Calculations on monoclinic HfCu$_{2}$S$_{3}$ (P2$_{1}$/m, no. 11) with PET-OMat-S (machine-learned potential) (remark: without LO-TO splitting) yield a highest zone-center phonon frequency of 385 cm⁻¹.

With LDA, we obtain for Co2C (Pnnm) (+2.4% uniaxial strain along [100]) a density of states within about 0.2 eV of the Fermi level of 1.019 states/eV per atom.

With r2SCAN, we obtain for trigonal LaCaNaBr$_{6}$ (P3, no. 143) (-2.25% (11$\bar{2}$0) biaxial strain, out-of-plane dimension fixed) (remark: without LO-TO splitting) a highest zone-center phonon frequency of 163 cm⁻¹.

With r2SCAN, we obtain for orthorhombic In$_{2}$Fe (Fmmm, no. 69) (lattice parameters set to FeSn$_{2}$ values) a density of states within about 0.4 eV of the Fermi level of 0.486 states/eV per atom, a highest zone-centre vibration of the computed cell of 221.0 cm⁻¹ and a largest spin moment on one atom of 2.635 μB.

Calculations on BaCaAgAu2 (I-4m2) with HSE06 (remark: doubtful: it includes the strain energy of another functional's geometry) yield a formation energy of -0.56 eV per atom.

Calculations on hexagonal Ru$_{5}$Ti$_{3}$ (P$\bar{6}$m2, no. 187) with MS2 (remark: doubtful: it includes the strain energy of another functional's geometry) yield a formation energy of -0.11 eV per atom.

Calculations on Sr2Ru4Ge2AsP (Amm2) with AM05 (remark: doubtful: it includes the strain energy of another functional's geometry) yield a formation energy of -0.64 eV per atom.

Calculations on rhombohedral ordered Sn$_{0.2}$Si$_{0.3}$Ge$_{0.5}$ (R3m, no. 160) with r²SCANh yield a calculated smallest direct gap of 0.497 eV.

With PBEsol, we obtain for CuAl2Si (P63/mmc) a bulk modulus of 94 GPa.

With r²SCAN+D3(BJ), we obtain for In2S2Se (I41md) a mean electron effective mass of 0.28 electron masses.

Calculations on LaNi2As2 (I4/mmm) (-0.75% biaxial strain in the (001) plane) with PBEsol+DMFT yield a largest lasting moment of a d shell in the paramagnet of 0.051 μB, a largest instantaneous moment of a d shell of 0.979 μB and a mass enhancement of the quasiparticles of 1.192.

With r2SCAN, we obtain for orthorhombic RhV (Cmmm, no. 65) a lowest optical phonon at the zone centre (negative if imaginary) of 142.4 cm⁻¹.

With Stillinger-Weber (force field), we obtain for rhombohedral Zn$_{2}$Cd$_{2}$S$_{3}$Se (R3m, no. 160) (remark: without LO-TO splitting) a highest zone-center phonon frequency of 431 cm⁻¹.

Calculations on monoclinic ZnHg$_{2}$CdS$_{4}$ (Cm, no. 8) (-1.5% [100] uniaxial strain) with HISS+SOC yield a calculated band gap of 1.83 eV.

Calculations on NbTa2 (Fd-3m) with LDA yield a volume of 18.0 Å³ per atom.

With HSE06, we obtain for monoclinic LaPbO$_{2}$F (P2$_{1}$/m, no. 11) (remark: without LO-TO splitting) a highest zone-center phonon frequency of 487 cm⁻¹.